| formula | system | theory | remark | ΔEB(O 1s) relative to the perfect-crystal O site average [eV] |
|---|---|---|---|---|
| monoclinic hafnia | Ta on the Hf site next to the N interstitial, charge 0, on the O site with 3 Hf at 2.04 to 2.14 Å, atom: O with 1 N at 1.49 Å, 1 Ta at 2.02 Å and 2 Hf at 2.18 to 2.67 Å, part of the defect | PBEsol ΔSCF on r2SCAN geometries | such values missed their lab check | 1.41 |